1. hafnium(IV) oxide [Pca2₁], Mg–F complex (Mg_Hf–F_O), charge 0, spin 1/2, on the O site with 3 Hf at a mean 2.10 Å, about C1 symmetry, nucleus: O with 3 Hf at 2.05 to 2.14 Å, 2.76 Å from the atom with the most spin: HSE06 (remark: this charge is never the stable one; the electron may be partly the host's own) isotropic hyperfine parameter a for ¹⁷O -5.54 MHz, anisotropic part b of the ¹⁷O hyperfine interaction (A∥ = a_iso + 2b) -4.26 MHz, quadrupolar coupling constant χ of oxygen-17 2.34 MHz, asymmetry of the EFG tensor 0.63, spin density integrated over the atom's Voronoi cell 0.022 electrons, s-orbital spin population in the atom's PAW sphere 0.001 electrons
2. α-aluminum(III) oxide, Cu–La complex (Cuᵢ–La_Al), charge 0, spin 1/2, about C1 symmetry, nucleus: O with 3 Al at 1.77 to 1.87 Å and 1 La at 2.18 Å, 2.38 Å from the atom with the most spin: DD-PBE0 on HSE06 geometries (remark: this charge is never the stable one) isotropic hyperfine parameter a for ¹⁷O -100 MHz, anisotropic part b of the ¹⁷O hyperfine interaction (A∥ = a_iso + 2b) -10.9 MHz, quadrupolar coupling constant χ of oxygen-17 3.37 MHz, spin density integrated over the atom's Voronoi cell 0.083 electrons